Simulation summary

A pair made of substitutional Be on the Al site and substitutional Sc on the Al site in w-AlN (charge 0, spin 1/2, about C1 symmetry, nucleus: Al with 4 N at 1.87 to 1.90 Å, 1.88 Å from the atom with the most spin, the higher in isotropic coupling's size of 2 such) was studied in r2SCAN on HSE06 geometries (remark: the isotropic part lacks core polarization), where its ²⁷Al isotropic hyperfine coupling constant equals -27.7 MHz and its b(²⁷Al) = (A∥ − A_iso)/2 equals 0.77 MHz. A pair made of substitutional Hf on the Al site and an Al-site vacancy in theta-Al2O3 (charge -1, spin 1/2, on the Al site with 4 O at a mean 1.77 Å and the Al site with 6 O at a mean 1.93 Å, about Cs symmetry, nucleus: Al with 6 O at 1.84 to 1.97 Å, part of the defect, 3.48 Å from the atom with the most spin) was studied in PBEsol on HSE06 geometries (remark: the isotropic part lacks core polarization), where its ²⁷Al isotropic hyperfine coupling constant equals -1.59 MHz and its b(²⁷Al) = (A∥ − A_iso)/2 equals 0.37 MHz.